Formula	Space group	System	Theory	Remark	Defect formation energy [eV]
C₆Si₅Sn	P3m1	Cᵢ× center, 36 atoms per supercell, pure elements as reference	PBE+D3	doubtful: it includes the strain energy of another functional's geometry	5.06
Mo₃Se₈W	P6̄m2	W(Mo)× center (site 1 of 2), 48 atoms per supercell, pure elements as reference	DFT-LDA	doubtful: it includes the strain energy of another functional's geometry	0.36